First-principles data

r2SCAN0 run on TiSn4S2Se8 (P3m1), neutral sulfur-on-selenium antisite (site 4 of 8), 45-atom cell finished: theoretical widest gap near the Fermi level = 1.645 eV, theoretical gap between filled and empty levels = 1.645 eV
HISS run on In2Al3P2As3 (C2), (100)-oriented surface, 9.1 Å film (remark: doubtful: it includes the strain energy of another functional's geometry) finished: surface energy = 1.16 J/m²
BEEF-vdW run on In2Al4PSb5 (P1), neutral vacancy on the aluminum sublattice (site 4 of 4), 24-atom cell, from the pure elements (remark: doubtful: it includes the strain energy of another functional's geometry) finished: defect formation energy = 2.38 eV
rSCAN run on In2Ga3PAs4 (Cm), Cd substituting for In (next to 3 As and 1 P), 1 in 6 (remark: doubtful: it includes the strain energy of another functional's geometry) finished: substitution energy = 0.89 eV
HSEsol+SOC run on Ta5Ru (P4/mmm), (110)-oriented surface, 11.3 Å film finished: density of states within about 0.2 eV of the Fermi level = 0.644 states/eV per atom
vdW-DF2 run on AuAg5Zn6 (Cmmm), (010)-oriented surface, 6.6 Å film (remark: doubtful) finished: density of states within about 0.2 eV of the Fermi level = 0.361 states/eV per atom
PBEsol run on Cd6S2Se3Te (P31m), (10-10)-oriented surface, 6.4 Å film finished: ionization potential = 5.78 eV
PBEsol run on SrWGaO5 (C2/c), (010)-oriented surface, 9.1 Å film finished: electron affinity = 3.61 eV
SG4 run on ScHfPd6 (P4/mmm), nickel dopant on a palladium site (next to 4 Hf and 8 Pd), 1 in 24 (remark: doubtful: the average over energy may be far from the value at the Fermi level itself, and can even change the other way) finished: density of states within about 0.4 eV of the Fermi level = 0.437 states/eV per atom
r2SCAN+SOC run on PtPdCu6 (P4/mmm), neutral copper-on-palladium antisite, 32-atom cell, from the pure elements (remark: doubtful: it includes the strain energy of another functional's geometry) finished: defect formation energy = 0.38 eV
BEEF-vdW run on Mg2Rh (P-62m), indium dopant on a magnesium site (12-fold site), 1 in 18 (remark: doubtful: it includes the strain energy of another functional's geometry) finished: substitution energy = 0.08 eV
SCAN run on Ba2C2Cl (C2/c) finished: theoretical band gap = 0.00 eV
PBEsol run on YNb2Ru3 (P4/mmm), (110)-oriented surface, 8.9 Å film finished: density of states within about 0.2 eV of the Fermi level = 0.730 states/eV per atom
r2SCAN+rVV10 run on HfMn2Pt9 (P4/mmm) finished: density of states within about 0.4 eV of the Fermi level = 0.626 states/eV per atom, spin polarisation near the Fermi level = 20.16 %, largest spin moment on one atom = 4.150 μB
evGW@r2SCAN run on Bi2SnO5 (Cmc21) finished: onset of strong absorption (10 per μm) = 4.523 eV, reflectance at 589 nm = 13.95 %, refractive index at 589 nm = 2.192, extinction coefficient at 589 nm = 0.000, refractive index at 193 nm = 2.456, extinction coefficient at 193 nm = 1.174
r²SCAN run on Pd3Ni7 (C2/m), neutral vacancy on the nickel sublattice (site 1 of 4), 30-atom cell (remark: doubtful: the k-mesh, or the interpolation on it, may be too coarse) finished: net spin moment of the cell = 18.85 μB
PBEsol run on Sc4SiSe3 (I4/mmm), (100) surface, 10.8 Å film finished: density of states within about 0.2 eV of the Fermi level = 0.376 states/eV per atom
r²SCAN run on VCo8 (I4/mmm), (110)-oriented surface, 10.4 Å film (remark: doubtful) finished: work function = 4.28 eV
PBEsol run on Na2TlFeO4 (P2/m) finished: largest spin moment on one atom = 3.753 μB
HSE06 run on Pd4Ni2Si5Ge3 (Cm) finished: density of states within about 0.4 eV of the Fermi level = 0.258 states/eV per atom
r2SCAN-L run on KTi3O6 (P21/m) finished: net moment = 0.10 μB per atom
HSE06 run on Ti3Ta2C4 (C2/m), (001)-oriented surface, 6.5 Å film finished: theoretical band gap = 0.00 eV
r2SCANh run on CdHg2Se3 (Cc) finished: theoretical widest gap near the Fermi level = 0.388 eV, theoretical gap between filled and empty levels = 0.388 eV
r²SCAN run on Na4TiO4 (P-1), neutral Na vacancy (site 3 of 4), 36-atom cell, from the pure elements finished: defect formation energy = 4.37 eV